Ca2Sc2Ge2O (I4/mmm); DFT-r2SCAN; bulk modulus B_0 74 GPa
PaMo6S8 (R-3); DFT-r2SCAN; V/N 18.1 Å³ per atom
NH4B6PO10(OH)4·H2O (P-1); r2SCAN+rVV10; electron effective mass m* 0.60 m0
Rb3Li2MgF9 (P-3m1); DFT-r2SCAN; saturation magnetization 0.11 T; spin polarisation P(E_F) -100 %
CaPdSb (Pnma); DFT-r2SCAN; unscreened free-electron (Drude) plasma energy 3.79 eV; minimum unscreened plasma energy over polarizations 3.05 eV; lowest plasmon frequency 12.99 eV; percentage of solar radiation absorbed by an opaque slab 55 %; VLT (10 nm film) 45 %; width of the hyperbolic frequency range 0.00 eV
Cr2NiRh5 (I4/mmm); r2SCAN with spin–orbit coupling; magnetic anisotropy energy density 0.69 MJ/m³; E_MCA 0.15 meV per magnetic atom; μ₀H_a 6.5 T; magnetic hardness parameter √(K/(μ₀M_s²)) 3.47; upper bound on (BH)_max 14 kJ/m³; total spin magnetisation (μ₀M_spin) 0.27 T
Ba2SrO3 (Immm); GW (G0W0 from r2SCAN); calculated bandgap energy 4.14 eV
Ba2NiN2 (I4/mmm); DFT-HSE06; calculated bandgap energy 1.89 eV